{"formula": "GeSi3", "sg": "P3m1", "case": "ε_biax = +1.5% in the (0001) plane", "xc": "DFT (PBE)", "calculated smallest direct gap [eV]": 0.378}
{"formula": "Cd2ZnTe3", "sg": "I-4m2", "case": "ε_[001] = -3%, uniaxial", "xc": "PBE+D3(BJ)", "volume [Å³ per atom]": 32.2}
{"formula": "LiPb2O6I", "sg": "Fm-3m", "case": "ε_biax = -1.5% in the (111) plane", "xc": "HSE06@PBE", "calculated band gap [eV]": 4.01}
{"formula": "K3NaTe2O6", "sg": "P-3", "xc": "MS2", "hole mass (harmonic mean over directions) [m_e]": 2.144}
{"formula": "SnF4", "sg": "I4/mmm", "case": "ε_biax = -0.8% in the (001) plane", "xc": "r²SCAN+D3(BJ)", "remark": "doubtful", "hole mass (harmonic mean over directions) [m_e]": 2.998}
{"formula": "TiO2", "sg": "P6222", "case": "-4.5% biaxial strain in (11-20), no Poisson relaxation", "xc": "DFT (PBEsol)", "mean distance to the nearest neighbour [Å]": 1.775, "shortest distance from O to its first shell of neighbours [Å]": 1.773, "longest distance from O to its first shell of neighbours [Å]": 1.780}
{"formula": "SnGe7", "sg": "Amm2", "case": "ε_[100] = +2%, uniaxial", "xc": "LAK", "density of states within about 0.2 eV of the Fermi level [states/eV per atom]": 0.011}
{"formula": "InBN2", "sg": "Pmmn", "xc": "HSE06@PBE", "calculated smallest direct gap [eV]": 1.719}
{"formula": "PbBi", "sg": "R-3m", "xc": "DFT (PBE)", "density [g/cm³]": 10.74, "mean distance to the nearest neighbour [Å]": 3.567, "lattice constant a [Å]": 3.567, "lattice constant c [Å]": 17.51, "shortest distance from Pb to another atom [Å]": 3.567}
{"formula": "Hf2WMo3N6", "sg": "P3m1", "case": "at 4 GPa", "xc": "rev-vdW-DF2", "density of states within about 0.4 eV of the Fermi level [states/eV per atom]": 0.356}
{"formula": "TmV6GaGe5", "sg": "P-6m2", "xc": "DFT (PBE)", "lattice constant a [Å]": 5.223, "lattice constant c [Å]": 8.581}
{"formula": "Hf2ZrGeSi2N8", "sg": "C2", "xc": "DFT (PBEsol)", "remark": "doubtful: the differences between the cells may be largely numerical noise or rounding", "electron effective mass [electron masses]": 0.66}